Crystal  Symmetry  Case  Method  Remark  Result
RhSi (rhodium silicide)  No. 198  free-standing 0.75 nm diameter [111] nanowire, 28 atoms/cell, cell formula Rh$_{14}$Si$_{14}$  RPBE on rescaled r²SCAN geometries  this method missed its lab check on elements' work functions; partly reconstructed from the ideal cut; counted from a Fermi level inside its gap  work function 4.55 eV
RuAl (ruthenium aluminide)  No. 221  sheared along [$\bar{1}$$\bar{1}$1] on (112), cell otherwise free to relax  r2SCAN  past the first instability in r2SCAN  strain energy (at 24.5% shear strain) 215.8 meV/atom; strain energy (at 25.4% shear strain) 228.7 meV/atom; strain energy (at 26.2% shear strain) 240.8 meV/atom; strain energy (at 28% shear strain) 264.0 meV/atom
SiHBr$_2$ on Si-terminated C54-TiSi$_2$(111)  -  -  rev-vdW-DF2  -  net Bader charge on the adsorbate -0.45 e; work function change on adsorption (one adsorbate per 1.36 nm²) 0.44 eV; highest harmonic wavenumber of the adsorbate 2086 cm-1
Ti adatom on a freestanding 2H-MoTe$_2$ monolayer  -  -  HSE06  the same atoms are lower as another defect; may be a broken-symmetry spin state; such sites, shapes and spins missed their lab check  net spin moment (charge -1) 3 μB
non-crystalline SiO$_2$ with 4.1 surface OH groups per square nanometer  -  reaction O-H* + SiHCl3 → O-SiCl3* + H2, 1.45 nm² surface unit cell  r²SCAN+rVV10  one patch of a glass that a learned potential made; the slab has a lower form  lower bound on the transition state's imaginary frequency 145 cm-1
silicon–iron neutral-atom pair in isolation  -  putative electronic ground state  scalar-relativistic r²SCAN  -  highest occupied orbital energy (0.2 Å apart) -4.71 eV; highest occupied orbital energy (0.25 Å apart) -3.17 eV; highest occupied orbital energy (0.3 Å apart) -5.55 eV; highest occupied orbital energy (0.35 Å apart) -5.47 eV; highest occupied orbital energy (0.4 Å apart) -5.23 eV; highest occupied orbital energy (0.45 Å apart) -4.69 eV
gas-phase reaction CrCp(CO)2(NO) → CrCp(CO)2 + NO  -  -  PBE0-D3(BJ)  not checked against measurements  bond dissociation enthalpy at 298 K 240.7 kJ/mol; reaction entropy at 298 K and 1 bar 189 J/(mol K)
gaseous Fe(CO)4(NCMe)  -  name: (acetonitrile)tetracarbonyliron  ωB97M-V//ωB97X-D3(BJ)  not checked against measurements  anion vertical detachment energy (the anion is in loosely held pieces) 3.05 eV
(111) fcc Rh/(0001) C40 NbSi$_2$ heterojunction  -  bottom-up layer order, 3:1 surface-cell ratio, up to 1.5% applied strain, close-packed rows parallel  r2SCAN  this method missed its lab check; an idealized interface; it has moments that may be an artifact  work of adhesion (between the lower Rh and the upper NbSi2) 5.05 J/m²
InGaZnO4 (R3m) with Zr on 6.25% of the Zn sites (7.7×10²⁰ cm⁻³)  -  crystal with Ga and Zn in separate layers, periodic array of neutral dopants, at the undoped r2SCAN lattice, no spin-orbit coupling  LAK on r²SCAN geometries  the same calculation in HSE06 missed its lab check  rise of the absorption edge (undoped host with as many electrons in rigid bands) 1.409 eV; optical effective mass (undoped host with as many electrons in rigid bands) 0.497 m_e; unscreened plasma energy (undoped host with as many electrons in rigid bands) 2.06 eV
khatyrkite (copper dialuminide)  -  structure optimized with r2SCAN  HSE06  -  ballistic conductance per area (across the (001) plane) 1.11 ×10¹⁵ S/m²; ballistic conductance per area (across the (100) plane) 0.947 ×10¹⁵ S/m²; ballistic conductance per area (across the (110) plane) 0.903 ×10¹⁵ S/m²; ballistic conductance per area (across the (101) plane) 0.990 ×10¹⁵ S/m²; ballistic conductance per area (across the (111) plane) 0.983 ×10¹⁵ S/m²
thermal ALD of IrAl on Al/Ir-terminated IrAl(110) from Ir(Me-amd)(CO)2, then AlI3, then H2  -  doses: 10 Pa for 2 s then 100 Pa for 10 s then 100 Pa for 10 s, with 5 s purges, Me-amd: N,N'-dimethylacetamidinate  a mean-field microkinetic model on optB88-vdW//rev-vdW-DF2 (worse than guessing on published processes)  this model missed its lab check; growth from the precursor alone may be false; the precursor already loosens a ligand as it lands; the model has no sink for the precursor's carbon, so any that stays limits growth; unlimited, CVD-like growth from an endless supply of gas, with solid C favoured  net Al growth per cycle (300 °C) 390 atoms/nm²; net Ir growth per cycle (300 °C) 390 atoms/nm²; net Al growth per cycle (400 °C) 560 atoms/nm²; net Ir growth per cycle (400 °C) 560 atoms/nm²
AbC/AcB structure of antiparallel (AP) bilayer ZrSe$_2$  -  biaxial strain ε = -4%, site order: bottom to top, uppercase = anion  LDA  not checked against measurements; rough, as the gap is nearly or fully closed  interlayer spacing between the facing atomic planes 2.894 Å; electrostatic potential step (vacuum above minus below) 36.7 mV; interlayer shear mode of rigid layers 13.6 cm-1; interlayer breathing mode of rigid layers 36.7 cm-1; mean electrostatic potential at the upper layer's atoms minus the lower's 7.2 mV
amorphous phase of In-Ga-Zn-O with 2:3:1 cation stoichiometry  -  O atom (bonded to 1 In, 2 Ga and 1 Zn at 1.85 to 2.30 Å), pristine, quenched model 2  r²SCAN with semicore states  such values missed their lab check; a learned potential made the glass  quadrupole coupling C_Q of ¹⁷O -2.46 MHz
amorphous InGaZnO4  -  O atom (bonded to 2 In, 1 Ga and 1 Zn at 1.85 to 2.42 Å), defect-free, quenched sample 6  r²SCAN with semicore states  such values missed their lab check; a learned potential made the glass  quadrupole coupling C_Q of ¹⁷O -2.80 MHz
bare (001) surface of monoclinic WO$_3$  -  etch step HF(g) → F (on 1 W) + H (on 1 O) (HF splitting its H-F bond, starting over W and O), surface unit cell of 1.08 nm²  RPBE//r²SCAN+rVV10  not checked against measurements  adsorption energy before reaction (negative if bound) -0.12 eV; reaction energy (from the separated reactants to the product) 0.33 eV